DFT results

* Hf3Zr2O10 [R-3m]: r²SCAN electron effective mass 1.08 electron masses
* C<sub>30</sub>H<sub>12</sub>O<sub>4</sub> [P-1], at p = 8 GPa: HSE06+D3 electron effective mass 1.74 electron masses
* RbAu2PSe4 [I222], +2.25% biaxial strain in the (001) plane, other dimensions held: rev-vdW-DF2 electron effective mass 0.36 electron masses
* tungsten(IV) sulfide (WS<sub>2</sub>) [P-6m2], (0001) in-plane biaxial strain of +0.75%: GFN1-xTB (tight binding) (remark: doubtful: it relaxed to a cell whose proportions differ from the given one's by over 8%) electron effective mass 0.57 electron masses
* SnAg<sub>2</sub>MgSe<sub>4</sub> [I-42m]: mBJ electron effective mass 0.21 electron masses
* Cd<sub>3</sub>BePb<sub>2</sub>Se<sub>6</sub> [P3m1]: HSE electron effective mass 0.64 electron masses
* HgMg<sub>2</sub>S<sub>2</sub>Te [Cm]: TASK electron effective mass 0.33 electron masses
* zinc telluride (ZnTe) [P6<sub>4</sub>22], (11-20) in-plane biaxial strain of -1.2%: r²SCAN electron effective mass 0.09 electron masses; vs lab value: unstrained ZnTe (F-43m): electron mass = 0.12 m_e (average weighted mass)